First-principles data

Within r2SCAN+rVV10, BaTiS4 (C2/c) is found to have an average volume per atom of 27.4 Å3/atom.

Within DFT (r2SCAN), Ca₂GaSn (P2₁/m, no. 11) is found to have an average volume per atom of 28.3 Å3/atom.

Ba₈Au₂Si (Cm, no. 8) was studied in DFT (r2SCAN), where its average volume per atom equals 47.3 Å3/atom.

Within DFT (r2SCAN), SrIrPt (Imma, no. 74) is found to have an average volume per atom of 19.4 Å3/atom.

TaWB₂ (Amm2, no. 38) was studied in DFT (r2SCAN), where its average volume per atom equals 10.8 Å3/atom.

Within r2SCAN+rVV10, C₁₁H₈HgI₃N₃O (C2/m, no. 12) is found to have an average volume per atom of 14.5 Å3/atom.

Within DFT (r2SCAN), V₆Rh₁₂Zn (R-3, no. 148) is found to have an average volume per atom of 13.6 Å3/atom.

GdGaO₃ (R-3c, no. 167) was studied in DFT (r2SCAN), where its average volume per atom equals 11.2 Å3/atom.